Q: What does RPBE//r2SCAN+rVV10 give for the reaction Si2Cl6 → SiCl3* + SiCl3* on clean TiN(100) (1.16 nm² supercell) (remark: r2SCAN+rVV10 missed its lab check on barriers; the adsorbed molecule has a nearly broken bond)?
A: The activation barrier relative to the adsorbed state is 0.58 eV.

Q: What does r2SCAN-D4//ωB97X-D3(BJ) give for gaseous CoCl2(NHMe2) (name: dichloro(dimethylamine)cobalt) (remark: not checked against measurements; an electronic state is unsure)?
A: The vertical detachment energy of the anion (weakly bound fragments) is 2.90 eV.

Task: estimate the r2SCAN+rVV10 result for Hf₀.₅Zr₀.₅O₂ in the tetragonal P42/nmc structure with Mg replacing 3.12% of the cations, charge-balanced by vacancies on 1.56% of the O sites (polar-phase (111) in-plane lattice, ε_∥ = -2%, this phase in its lowest-energy epitaxial orientation, single quasirandom Zr₁₆Hf₁₅MgO₆₃ supercell) (remark: this method missed its lab check; the tetragonal cell is distorted, and is tetragonal only on average).
Answer: tr(ε^S)/3 (static, relative) 30.8, static permittivity normal to the film at fixed strain, with its fourfold axis at about 55° to the film's normal 32.1, smallest principal component of the clamped static dielectric tensor 18.2, middle principal static relative permittivity at fixed strain 36.1 and highest principal component of the static clamped-strain permittivity 38.0

Task: estimate the rev-vdW-DF2 result for atomic W adsorbed on Si-terminated tetragonal WSi2(112).
Answer: shortest W–Si bond length between adsorbate and surface 2.44 Å and shortest W(adsorbate)–W(surface) bond length 3.16 Å

Q: What does LDA give for antipolar orthorhombic (Pbca) ZrO2 with Si on 12.5% of the cation sites (stress-free, one quasi-random Zr28Si4O64 cell) (remark: not checked against measurements)?
A: The shortest pseudocubic lattice parameter is 4.968 Å, the intermediate pseudo-cubic cell parameter is 5.036 Å and the longest cell edge in the pseudocubic setting is 5.122 Å.

Task: estimate the scalar-relativistic Hartree-Fock result for the V–Fe pair (neutral atoms, isolated) (lowest-energy state found, separate α and β spatial orbitals) (remark: unlike r2SCAN's).
Answer: N_α − N_β at R = 0.5 Å 3

Q: What does PBE0-D3(BJ)//ωB97X-D3(BJ) give for the gas-phase dissociation TiCl(OMe)2 → TiCl(OMe) + OCH3 (remark: not checked against measurements)?
A: The bond dissociation energy (BDE) at 0 K is 4.43 eV.

Task: estimate the HSE06 result for monoclinic HfO₂, space group P21/c, doped with barium (3.12% of cation sites) and containing 1.56% compensating oxygen vacancies (zero external stress, random alloy modelled by one Hf₃₁BaO₆₃ SQS) (remark: not checked against measurements).
Answer: computed energy band gap (counting any defect levels) 5.67 eV